Simulation summary

- Rh2ZrIn in Fm-3m: DFT (r2SCAN) μ_Rh 0.20 μB
- Co3InN in Pm-3m: DFT (r2SCAN) mean Bader basin volume V_Bader of Co 10.8 Å3, mean Bader basin volume V_Bader of In 15.3 Å3, mean Bader basin volume V_Bader of N 8.2 Å3